Computed values

## NbWSi2C4 [P3m1], (11-20) surface, 4.7 Å film
HISS results
workfunction: 4.30 eV

## InAl4AsSb4 [R3m, rhombohedral], Mg-for-In substitution, 1 in 4
SOGGA11 results
calculated E_gap (HOMO-LUMO): 0.000 eV

## (100) CaPdAuAg surface [I-4m2, tetragonal], 8.3 Å film
r²SCAN+D3(BJ)+SOC results
remark: doubtful: it includes the strain energy of another functional's geometry
specific surface energy: 1.25 J/m^2

## SrYAgSSe2 [Cmcm, orthorhombic]
PET-OMat-S (machine-learned potential) results
bulk modulus B: 49 GPa

## Li2InGaSe4 [I-4, tetragonal], neutral In-site vacancy, 40-atom cell
PBE0 results
remark: doubtful
calculated largest energy gap near the Fermi level: 1.323 eV

## YCu6Ge2 [P4/mmm, tetragonal], neutral Cu-site vacancy (14-fold site), 36-atom cell
HSE06 results
electronic DOS in a window of about ±0.4 eV centered on the Fermi energy: 0.263 states/eV per atom

## Si7C4Ge3 [R3], N substituting for C (site 2 of 2), 25% N
r²SCAN results
lattice parameter a: 9.035 Å
lattice constant c: 8.354 Å
average of the 4 shortest interatomic distances from the doping site: 1.967 Å
volume change per atom: -1.271 %

## Sc4CoCu3 [P4/mmm, tetragonal]
HSE06 results
electronic DOS in a window of about ±0.2 eV centered on the Fermi energy: 0.500 states/eV per atom
spin polarization near the Fermi level: 9.02 %
highest spin magnetic moment among all atomic sites: 1.556 Bohr magnetons

## Al2BiSbO8 [Cmmm, orthorhombic], neutral Al-site vacancy, 24-atom cell, from the pure elements
r²SCAN results
ΔEf: 14.05 eV

## InAlS2 [P-1, triclinic]
PBEsol results
harmonic average of the effective mass of holes over crystal directions: 0.493 mₑ
shear modulus (VRH average): 11.51 GPa
Hill Young's modulus EH: 29.83 GPa
Hill-averaged Poisson ratio: 0.296
aggregate compressional wave velocity VP: 3.280 km/s
polycrystalline transverse sound velocity: 1.765 km/s

## Hf3Ta4C7 [R-3m, rhombohedral], B-for-C substitution (site 4 of 4), 4.76% B
PBEsol results
electronic DOS in a window of about ±0.4 eV centered on the Fermi energy: 0.247 states/eV per atom

## Ti2TaZn6 [P6/mmm], Ag substituting for Zn, 1 in 18
PBEsol results
ΔE_sub: 0.68 eV

## Ta5W3 [P4/mmm, tetragonal]
r²SCAN results
lattice parameter a: 3.242 Å
lattice constant c: 13.02 Å

## Co2Ni2GeSi3 [Pm, monoclinic], Pt-for-Co substitution (10-fold site), 1 in 8
r²SCAN results
electronic DOS in a window of about ±0.4 eV centered on the Fermi energy: 0.304 states/eV per atom

## In3GaPSb3 [Cm, monoclinic]
HSE06 results
calculated smallest direct gap: 0.377 eV
harmonic average of the effective mass of holes over crystal directions: 0.069 mₑ

## MgZr2Pt, thin film exposing the (110) face, about 12 Å thick
HSE06 results
workfunction: 3.89 eV

## BaH2Cu3V2O10 [C2/m, monoclinic], neutral vanadium-on-Cu antisite (2-fold site), 36-atom cell
PBEsol results
remark: not the ground state; doubtful: the moment doesn't fit the electron count, so bands are partly filled on this k-mesh
electronic DOS in a window of about ±0.4 eV centered on the Fermi energy: 0.304 states/eV per atom
spin polarization near the Fermi level: -10.88 %
net magnetic moment of the simulation cell (spin only): 4.527 Bohr magnetons
highest spin magnetic moment among all atomic sites: 0.997 Bohr magnetons

## MgSc2InN [P4/mmm, tetragonal], neutral interstitial H, 30-atom cell
r²SCAN results
electronic DOS in a window of about ±0.4 eV centered on the Fermi energy: 0.224 states/eV per atom

## Mg2HgSe3 [Cc, monoclinic], Tl-for-Hg substitution, 1 in 6
r²SCAN results
remark: doubtful: the moment doesn't fit the electron count, so bands are partly filled on this k-mesh
net magnetic moment of the simulation cell (spin only): 0.750 Bohr magnetons
highest spin magnetic moment among all atomic sites: 0.155 Bohr magnetons

## HfRu2Ge [Fm-3m], (110) surface, 8.8 Å film
HSE12s results
remark: doubtful: it includes the strain energy of another functional's geometry
specific surface energy: 2.50 J/m^2

## NiCu5Al6 [Cmmm, orthorhombic]
MACE-MPA-0 (machine-learned potential) results
remark: without LO-TO splitting
top zone-centre optical mode: 318 1/cm

## GaAl4Se7 [Pmn2_1, orthorhombic], neutral Al-on-Se antisite (site 1 of 4), 24-atom cell
OFR2 results
electronic DOS in a window of about ±0.4 eV centered on the Fermi energy: 0.141 states/eV per atom

## PuBr3 [Cmcm, orthorhombic], Cd-for-Pu substitution, 1 in 6
r²SCAN-L results
remark: doubtful
electronic DOS in a window of about ±0.4 eV centered on the Fermi energy: 0.707 states/eV per atom
spin polarization near the Fermi level: 99.97 %

## InBiTe2 [R-3m], (11-20) surface, 6.7 Å film
LDA results
workfunction: 4.40 eV

## CsLaPbF6 [P321, trigonal]
vdW-DF-cx results
remark: doubtful
harmonic average of the effective mass of holes over crystal directions: 4.088 mₑ

## MgRuFeP2 [I-4m2, tetragonal], Co-for-Ru substitution, 1 in 5
HISS results
electronic DOS in a window of about ±0.4 eV centered on the Fermi energy: 0.300 states/eV per atom

## ScAuO3 [Cmmm], neutral Au vacancy (site 2 of 2), 30-atom cell, from the pure elements
vdW-DF2 results
remark: doubtful: it includes the strain energy of another functional's geometry
ΔEf: 3.65 eV

## PbSn2HgTe4 [Pmmm]
HSE06 results
calculated energy band gap: 0.00 eV

## NaBC [P6_3/mmc, hexagonal], Si-for-B substitution, 1 in 18
r²SCAN results
remark: doubtful
lattice constant c: 8.460 Å
volume change per atom: 3.338 %

## TaRu3B [Pm-3m, cubic], neutral Ru-on-B antisite, 40-atom cell
r²SCAN results
electronic DOS in a window of about ±0.4 eV centered on the Fermi energy: 0.451 states/eV per atom

## Ta3W2Mo3 [Immm, orthorhombic]
BLYP results
electronic DOS in a window of about ±0.2 eV centered on the Fermi energy: 0.448 states/eV per atom

## HfTiSi2O8 [Pm, monoclinic], S-for-O substitution (site 8 of 8), 1 in 32
PBEsol results
ΔE_sub: 4.62 eV